Zn2InNbN4 [Pmn21], (010) facet by r2SCAN+rVV10 → ionization potential 5.82 eV
LiCuAl2O4 [P-3m1], (01-12) facet by DFT-r2SCAN → ionization potential 4.37 eV
CsRbSi4O9 [P63], (12-30) facet by DFT-r2SCAN → ionization potential 3.97 eV
LuAlO3 [P63/mmc], (10-10) facet by DFT-r2SCAN → ionization potential 5.55 eV
CuGaCOCl4 [P-1], (001) facet by r2SCAN+rVV10 → ionization potential 6.79 eV
BeO [R3m], (11-20) facet by DFT-r2SCAN → ionization potential 7.60 eV
Tl2CaS4 [R-3m], (0001) facet by r2SCAN+rVV10 → ionization potential 6.19 eV
Li2Ba2AgAsTe2 [P63/mmc], (0001) surface by DFT-r2SCAN → ionization potential 3.77 eV
ThTaN3 [R3c], (11-20) facet by DFT-r2SCAN → ionization potential 5.17 eV
Ba2GaTaO6 [Fm-3m], (110) facet by DFT-r2SCAN → ionization potential 6.09 eV
Zn5O4F2 [Pmn21], (010) surface by DFT-r2SCAN → ionization potential 7.29 eV
Ba2TeSe [R-3m], (10-14) facet by r2SCAN+rVV10 → ionization potential 4.39 eV
InP3N6 [I-42d], (110) facet by DFT-r2SCAN → ionization potential 6.46 eV
HgCd2Te2Se [Cmc21], (110) facet by r2SCAN+rVV10 → ionization potential 5.61 eV
MgTiGe3O9 [R-3], (0001) facet by DFT-r2SCAN → ionization potential 5.88 eV
Si2ON2 [Imm2], (100) surface by DFT-r2SCAN → ionization potential 6.74 eV